Calculated properties

* EuCuSb (space group P6_3/mmc): r2SCAN+U average spin moment per Eu atom including induced moments 6.99 μ_B
* Mn2PtI8 (space group C2/m): r2SCAN+U+rVV10 average spin moment per Mn atom including induced moments 5 μ_B
* Ca3Co2Cu2P4 (space group P-3m1): DFT (r2SCAN) (remark: With all its spins parallel, the crystal lies 21 meV per spin above this order in r2SCAN, which is far less than in the model. So its spins don't follow the model, and none of these values can be relied on) average spin moment per Co atom including induced moments 1.05 μ_B
* Hf2RuGa2 (space group P4/mbm): DFT (r2SCAN) average spin moment per Ru atom including induced moments 0.21 μ_B
* Ca3EuBr8 (space group R-3m): r2SCAN+U average spin moment per Eu atom including induced moments 6.97 μ_B
* Ba2CrF6 (space group Cmce): r2SCAN+U average spin moment per Cr atom including induced moments 4 μ_B
* Ba3AgSi2O8 (space group C2/m): DFT (r2SCAN) average spin moment per Ag atom including induced moments 1 μ_B
* BaAgSn (space group P6_3/mmc): DFT (r2SCAN) average spin moment per Sn atom including induced moments 0.25 μ_B
* MnGa2S4 (space group I-4): DFT (r2SCAN) average spin moment per Mn atom including induced moments 5 μ_B
* Ca2EuI6 (space group C2/m): r2SCAN+U average spin moment per Eu atom including induced moments 6.96 μ_B
* SrIrVO6 (space group C2): DFT (r2SCAN) average spin moment per Ir atom including induced moments 2 μ_B
* (NH4)2Co(SO4)2·6H2O Tutton salt: r2SCAN+U+rVV10 average spin moment per Co atom including induced moments 3 μ_B
* RaNbF6 (space group C2/m): DFT (r2SCAN) average spin moment per Nb atom including induced moments 1 μ_B
* double perovskite Cs2NaFeCl6 (space group Fm-3m): r2SCAN+U+rVV10 average spin moment per Fe atom including induced moments 5 μ_B
* CuSO4 (space group P2_1/m): r2SCAN+U+rVV10 average spin moment per Cu atom including induced moments 1 μ_B
* LaCrSeO6 (space group P-31c): r2SCAN+U average spin moment per Cr atom including induced moments 3 μ_B
* BaMg4Mn6O15 (space group Im-3m): DFT (r2SCAN) average spin moment per Mn atom including induced moments 3.65 μ_B
* InCrSbO6 (space group P4_2nm): r2SCAN+U average spin moment per Cr atom including induced moments 2 μ_B
* LaMoO4 (space group C2/c): r2SCAN+U average spin moment per Mo atom including induced moments 1 μ_B
* AgCuCo2F8 (space group Cmmm): DFT (r2SCAN) average spin moment per Co atom including induced moments 2.81 μ_B
* CaEu(OH)2Br2 (space group P3m1): r2SCAN+U average spin moment per Eu atom including induced moments 6.99 μ_B
* Rb3NaCd2F9 (space group P-3m1): DFT (r2SCAN) average spin moment per Cd atom including induced moments 0.18 μ_B
* ScVCu4Zn2 (space group P4/mmm): DFT (r2SCAN) average spin moment per V atom including induced moments 1.19 μ_B
* EuNiGe (space group P2_1/c): r2SCAN+U average spin moment per Eu atom including induced moments 7.03 μ_B